Simulation summary

With HSE06 on r²SCAN geometries, we obtain for an O atom (bonded to 3 Ga; 2.59 Å from the defect) at an O vacancy holding two H (charge +2; as one H on metal and a hydroxyl; the missing O was bonded to 3 Ga; nearest metals Ga at 1.9 Å, Ga at 2.3 Å, Ga at 2.5 Å, Ga at 2.7 Å and Ga at 2.9 Å) in amorphous-phase Ga2O3 (remark: such values missed their lab check; a learned potential made the glass) a nuclear quadrupole coupling constant C_Q of ¹⁷O of 4.98 MHz. Calculations on an O atom (bonded to 2 Ga and 1 Zn; 1.94 Å from the defect) at interstitial H (charge -1; as a hydroxyl; nearest metals Ga at 2.3 Å, Zn at 2.4 Å, Zn at 2.7 Å, In at 2.8 Å and Ga at 2.8 Å) in amorphous indium gallium zinc oxide with an atomic ratio of In:Ga:Zn = 1:3:2 with DFT (r2SCAN) (remark: such values missed their lab check; a learned potential made the glass; metals trap two of the electrons, and in HSE06 such forms are almost never as stable as charge +1; includes a lasting rearrangement of the glass) yield a nuclear quadrupole coupling constant C_Q of ¹⁷O of 4.19 MHz and an asymmetry parameter of the nuclear quadrupole interaction of 0.28. Calculations on an O atom (bonded to 2 In and 2 Zn; 3.65 Å from the defect) at interstitial H (charge -1; as H on metal; nearest metals Zn at 1.7 Å, Zn at 1.9 Å, In at 2.3 Å, Zn at 2.5 Å and Zn at 3.1 Å) in amorphous In-Ga-Zn oxide (In:Ga:Zn = 5:1:6) with LAK on r²SCAN geometries (remark: such values missed their lab check; a learned potential made the glass; usually not the lowest form at this charge; includes a lasting rearrangement of the glass) yield a nuclear quadrupole coupling constant C_Q of ¹⁷O of -2.21 MHz. With LAK on r²SCAN geometries, we obtain for an O atom (bonded to 1 In and 3 Zn; 2.89 Å from the defect) at an O vacancy (charge +2; the missing O was bonded to 4 Zn; nearest metals Zn at 1.9 Å, Zn at 2.2 Å, Zn at 2.5 Å, Zn at 2.5 Å and Zn at 3.3 Å) in a-InZnO (In:Zn = 1:5) (remark: such values missed their lab check; a learned potential made the glass; the sign means little, as η is near 1) a nuclear quadrupole coupling constant C_Q of ¹⁷O of -2.66 MHz. With DFT (r2SCAN), we obtain for an O atom (bonded to 1 In and 2 Ga; 3.58 Å from the defect) at an O vacancy with one H 2.1 Å away (charge -1; as H on metal; the missing O was bonded to 2 In and 1 Ga; the metals nearest to the vacant site are Ga at 1.6 Å, In at 2.0 Å, In at 2.2 Å, In at 3.7 Å and Ga at 3.7 Å) in a-InGaO (In:Ga = 1:1) (remark: such values missed their lab check; a learned potential made the glass; it may ionize in a larger cell; metals trap two of the electrons, and in HSE06 such forms are almost never as stable as charge +1) a nuclear quadrupole coupling constant C_Q of ¹⁷O of 5.18 MHz and an asymmetry parameter of the nuclear quadrupole interaction of 0.31. With LAK on r²SCAN geometries, we obtain for an O atom (bonded to 3 In, 1 Ga and 1 Zn; to 2 In and 1 Ga without the defect; 3.88 Å from the defect) at an O vacancy (charge +2; the missing O was bonded to 3 In and 1 Zn; nearest metals In at 2.1 Å, In at 2.4 Å, In at 2.7 Å, Zn at 2.8 Å and Zn at 3.4 Å) in amorphous indium gallium zinc oxide with an atomic ratio of In:Ga:Zn = 2:1:3 (remark: such values missed their lab check; a learned potential made the glass; includes a lasting rearrangement of the glass) a nuclear quadrupole coupling constant C_Q of ¹⁷O of -1.93 MHz. Calculations on an O atom (bonded to 1 In, 1 Ga and 1 Zn; 2.95 Å from the defect) at an O vacancy holding one H (charge -1; as H on metal; the missing O was bonded to 1 In, 2 Ga and 1 Zn; nearest metals Zn at 1.9 Å, Ga at 1.9 Å, In at 2.5 Å, Ga at 2.9 Å and Ga at 3.1 Å) in amorphous-phase InGaZnO4 with HSE06 on r²SCAN geometries (remark: such values missed their lab check; a learned potential made the glass; it may ionize in a larger cell; metals trap two of the electrons, and in HSE06 such forms are almost never as stable as charge +1; includes a lasting rearrangement of the glass) yield a nuclear quadrupole coupling constant C_Q of ¹⁷O of 5.45 MHz. With DFT (r2SCAN), we obtain for an O atom (bonded to 4 In at 2.10 to 2.48 Å) in amorphous-phase In2O3 (defect-free, melt-quenched sample 5) (remark: such values missed their lab check; a learned potential made the glass) a nuclear quadrupole coupling constant C_Q of ¹⁷O of -2.98 MHz and an asymmetry parameter of the nuclear quadrupole interaction of 0.29.